Calculated properties

bcc W Σ9(114)[1-10] symmetric tilt grain boundary containing interstitial O, areal density of 1 O per 0.21 nm² of interface, extension normal to the interface at 0 K, in-plane cell vectors frozen, 34-site bicrystal, minimum width 4.5 Å, interfaces 13 Å apart, strain relative to the O-free bicrystal length, tensile stress positive by GGA-PBEsol (remark: not fully relaxed) => normal stress σ at a strain of 21% 18.1 GPa, normal stress σ at a strain of 24% 20.4 GPa
perfect-lattice fcc Cu, uniaxial tensile strain perpendicular to (551) at 0 K, no Poisson contraction or shear, minimal cell precluding slip, positive in tension by GGA-PBEsol => normal stress σ at a strain of 18% 21.2 GPa, normal stress σ at a strain of 21% 22.1 GPa, normal stress σ at a strain of 24% 22.7 GPa, normal stress σ at a strain of 27% 22.9 GPa, normal stress σ at a strain of 30% 22.9 GPa, normal stress σ at a strain of 33% 23.0 GPa
Pb substituting for Al at the Σ9 (221)[1-10] symmetric tilt grain boundary in fcc Al, one Pb atom per 0.48 nm² of boundary, pulled along its normal at 0 K with the lateral lattice held, 80-site bicrystal 5.6 Å across at its narrowest with boundaries 14 Å apart, strain counted from the clean bicrystal's length, tension positive by RPBE => normal stress σ at a strain of 0% -1.4 GPa, normal stress σ at a strain of 3% 1.1 GPa, normal stress σ at a strain of 6% 2.9 GPa, normal stress σ at a strain of 9% 4.6 GPa, normal stress σ at a strain of 12% 5.1 GPa, normal stress σ at a strain of 15% 6.1 GPa